Task: estimate the r2SCAN result for B on Si's site next to interstitial H in β-Si3N4 (P63/m) (charge 0, atom: N with 3 Si at 1.75 Å, 2.0 Å from the defect).
Answer: ground-state Bader charge of N -2.30 e and shift in the QTAIM atomic charge of N from its value in the defect-free crystal 0.01 e

Q: What does r²SCAN on r²SCAN+rVV10 geometries give for a surface N atom (bonded to 3 Al, and to C of the adsorbate; 0.3 Å below the adsorbate-free surface's top heavy atom) beside intact adsorbed CO2 on clean AlN(10-10) slab (adsorbate coverage of 1.08 per nm²)?
A: The ground-state Bader charge of N is -1.95 e and the q_Bader(N) with the core hole (hole charge included) is -1.55 e.

Q: What does r²SCAN on r²SCAN+rVV10 geometries give for an N atom (in C6H18HfN3; bonded to 2 C and Hf; one of 2 alike) of the adsorbed product of the step Hf(NMe2)4 → Hf(NMe2)3* + NMe2* on Ru(0001) with one hcp-bound O atom per four top-layer Ru atoms (2×2 periodicity) (adsorbate coverage of 0.99 per nm²) (remark: the product may have lower forms; the hole is probably overscreened in this small cell)?
A: The q_Bader(N) with the core hole (hole charge included) is -1.18 e and the adsorbate's uptake of Bader electrons in response to core ionisation (overstates the charge transfer) is 0.62.

Task: estimate the r²SCAN on r²SCAN+rVV10 geometries result for an N atom (bonded to 2 C and Si, and to Hf of the surface) of intact adsorbed SiMe3(NMe2) on hydroxylated m-HfO2(-111) with terminal and bridging OH coverages of 2.3 and 2.3 nm⁻² (adsorbate coverage of 0.76 per nm²).
Answer: ground-state Bader charge of N -1.46 e, q_Bader(N) with the core hole (hole charge included) -1.30 e and adsorbate's uptake of Bader electrons in response to core ionisation (overstates the charge transfer) 0.16

Task: estimate the r2SCAN result for a complex of an aluminum atom occupying a gallium lattice site and fluorine at an interstitial site in wurtzite GaN (q = +1).
Answer: Bader atomic charge at a single N site (distance to defect centre: 1.9 Å) -1.78 e, Bader atomic charge at a single N site (distance to defect centre: 2.1 Å) -1.82 e, Bader atomic charge at a single N site (distance to defect centre: 2.2 Å) -1.83 e, Bader atomic charge at a single N site (distance to defect centre: 2.4 Å) -0.80 e, Bader atomic charge at a single Ga site (distance to defect centre: 3.0 Å) 1.63 e and Bader atomic charge at a single Ga site (distance to defect centre: 3.2 Å) 1.64 e

Q: What does r²SCAN on r²SCAN+rVV10 geometries give for an N atom (in Cl3H2MoN; bonded to 2 H and Mo) of the adsorbed product of the step O-MoCl4* + NH3 → O-MoCl3(NH2)* + HCl (earlier: MoCl5 binds at O-H and loses Cl as HCl) on (101) surface of α-cristobalite SiO2 with a single-silanol density of 4.9 nm⁻² (adsorbate coverage of 0.61 per nm²) (remark: the product may have lower forms)?
A: The ground-state Bader charge of N is -1.20 e, the q_Bader(N) with the core hole (hole charge included) is -1.24 e and the adsorbate's uptake of Bader electrons in response to core ionisation (overstates the charge transfer) is 0.18.

Task: estimate the r2SCAN result for Ti on B's site in BN (F-43m) (charge +1).
Answer: N Bader charge (mean of 4 atoms, 1.8 Å from defect centre) -1.98 e, B Bader charge (mean of 11 atoms, 2.6 Å from defect centre) 2.20 e and Bader atomic charge at a single N site (distance to defect centre: 3.0 Å) -2.19 e

Q: What does r²SCAN on r²SCAN+rVV10 geometries give for an N atom (in C2H8N, which has no bond to the surface; bonded to 2 H and 2 C; donating 2 H bonds to O) of reacted HNMe2 (turned into C2H8N (with H from the slab, with no bond to the surface)) on fully oxygen-covered TiN(111), with the O adatoms extending the N sublattice and a third of them carrying H (adsorbate coverage of 1.08 per nm²) (remark: an idealized termination; other products may be lower)?
A: The ground-state Bader charge of N is -1.25 e.